First-principles data

Calculations on orthorhombic O6Pb2ScTa in #25 (under uniaxial strain of -1% in the [100] direction) with PBE yield an energy relative to the unstrained structure of 0.796 meV atom⁻¹ and a uniaxial normal stress (compression negative) of -1.787 GPa.

With PBE, we obtain for orthorhombic O2Si in #19 (biaxially strained by +1.5% in the (100) plane, cell otherwise fixed) an energy relative to the unstrained structure of 1.162 meV atom⁻¹ and a mean in-plane stress σ∥ (positive = tensile) of 0.884 GPa.

Calculations on monoclinic GaInTe4Zn in #5 (biaxially strained by +3% in the (001) plane, cell otherwise fixed) with PET-OMat-S (machine-learned potential) yield an energy relative to the unstrained structure of 11.75 meV atom⁻¹ and a mean in-plane stress σ∥ (positive = tensile) of 1.725 GPa.

With PET-OMAD-S (machine-learned potential), we obtain for C15 MgZn2 in #227 (-2% (001) biaxial strain) an energy relative to the unstrained structure of 4.211 meV atom⁻¹ and a mean in-plane stress σ∥ (positive = tensile) of -2.175 GPa.